compound	symmetry	functional	K0 [GPa]
InZr2Te4	P-3m1	r2SCAN+rVV10	33
AgPd2Ca	I4/mmm	DFT (PBEsol)	103
AlPd2Ca2	C2/c	r2SCAN+rVV10	69
Al9Sr19N9	C2/m	r2SCAN+rVV10	36
Zn4CdTe5	I-4	r2SCAN+rVV10	50
LaIn5	Cmmm	r2SCAN+rVV10	55
In9Pd2Cs	P6/mmm	r2SCAN+rVV10	50
RuMo2Se4	P-1	r2SCAN+rVV10	53
InCu3	P63/mmc	r2SCAN+rVV10	132
Ba4Ti3O10	Cmce	r2SCAN+rVV10	109
VTaO4	I41md	r2SCAN+rVV10	237
Cs2Sr2(CO3)3	I213	r2SCAN+rVV10	49